At the r2SCAN on HSE06 geometries level, Li on Mg's site next to N on O's site in MgO [Fm-3m] (charge -1, spin 1/2, about C4v symmetry, nucleus: O with 6 Mg at 2.07 to 2.13 Å, 3.01 Å from the atom with the most spin, mean of 4 alike) shows a quadrupolar coupling constant χ of oxygen-17 of 0.36 MHz and a net spin within the atom's Voronoi cell of -0.002 electrons.